wurtzite aluminum nitride, substitutional nickel impurity at the aluminum site, charge -1, spin 1, about Cs symmetry, nucleus: Al with 4 N at 1.85 to 1.92 Å, 3.06 Å from the atom with the most spin | HSE06 | ²⁷Al quadrupolar coupling constant: -4.72 MHz | η: 0.73 | net spin within the atom's Voronoi cell: 0.002 electrons | d contribution to the site's PAW-sphere spin magnetisation: 0.001 electrons
θ-Al2O3 [C2/m], Si on Al's site, charge 0, spin 1/2, on the Al site with 4 O at a mean 1.77 Å, about C1 symmetry, nucleus: Al with 6 O at 1.82 to 2.01 Å, 3.28 Å from the atom with the most spin | PBEsol on HSE06 geometries (remark: this charge is never the stable one) | ²⁷Al quadrupolar coupling constant: -4.69 MHz | net spin within the atom's Voronoi cell: 0.018 electrons
diamond cubic silicon, substitutional aluminum paired with substitutional gold, charge 0, spin 1, about C3v symmetry, nucleus: Al with 3 Si at 2.43 Å and 1 Au at 2.56 Å, part of the defect, 2.56 Å from the atom with the most spin | PBEsol on HSE06 geometries (remark: the ground state is unsure) | ²⁷Al quadrupolar coupling constant: 15.1 MHz | net spin within the atom's Voronoi cell: 0.037 electrons
4H-silicon carbide, substitutional aluminum impurity at the silicon site paired with a substitutional germanium impurity at the silicon site, 4H polytype, charge 0, spin 1/2, on the hexagonal site of Si and the hexagonal site of Si, about C1 symmetry, nucleus: Al with 4 C at 1.96 to 2.01 Å, part of the defect, 2.01 Å from the atom with the most spin | PBEsol on HSE06 geometries (remark: probably depends on the cell's size) | ²⁷Al quadrupolar coupling constant: 4.82 MHz | net spin within the atom's Voronoi cell: 0.017 electrons